{"formula": "YZrPSe", "sg": "R3m", "xc": "PET-OMat-S (machine-learned potential)", "ΔHf [eV per atom]": -1.6}
{"formula": "Gd₂B₃C₂", "sg": "Cmmm, no. 65", "xc": "DFT (PBEsol)", "ΔHf [eV per atom]": -0.5}
{"formula": "Cr₂AsPS₈", "sg": "Cm, no. 8", "xc": "SevenNet-0 (machine-learned potential)", "remark": "doubtful: it includes the strain energy of another functional's geometry", "ΔHf [eV per atom]": -0.3}
{"formula": "Zr₂TiRh₃ intermetallic", "sg": "Immm, no. 71", "xc": "hybrid DFT (HSE06)", "remark": "doubtful: it includes the strain energy of another functional's geometry", "ΔHf [eV per atom]": -1.0}
{"formula": "YScSi", "sg": "I4/mmm", "xc": "DFT (PBEsol)", "ΔHf [eV per atom]": -0.7}
{"formula": "YLuW₂N₆ (yttrium lutetium tungsten nitride)", "sg": "C2/c, no. 15", "xc": "DFT (PBEsol)", "ΔHf [eV per atom]": -1.1}
{"formula": "Bi2PoSe2", "sg": "R3m", "xc": "r2SCAN+rVV10", "remark": "doubtful: it includes the strain energy of another functional's geometry", "ΔHf [eV per atom]": -0.4}
{"formula": "Sn₃Cd₂S₅ (tin cadmium sulfide)", "sg": "C2/m, no. 12", "xc": "hybrid DFT (HSE06)", "ΔHf [eV per atom]": -0.4}
{"formula": "CoNiCu₂ intermetallic", "sg": "R3m, no. 160", "xc": "PET-OMat-S (machine-learned potential)", "ΔHf [eV per atom]": 0.0}
{"formula": "Ru₂RhCo₃ intermetallic", "sg": "P3m1, no. 156", "xc": "DFT (r2SCAN)", "ΔHf [eV per atom]": 0.1}
{"formula": "Ca₃PdIn₃Sn₂ intermetallic", "sg": "P6̄2m, no. 189", "xc": "BEEF-vdW", "remark": "doubtful: it includes the strain energy of another functional's geometry", "ΔHf [eV per atom]": -0.5}
{"formula": "La4TeSe2S5", "sg": "P1", "xc": "DFT (PBEsol)", "ΔHf [eV per atom]": -1.8}